Q: What does HSE03 give for TaSn3Te8 (P-3m1)?
A: The density of states N(E) averaged over approximately E_F ± 0.4 eV is 0.388 states/eV per atom.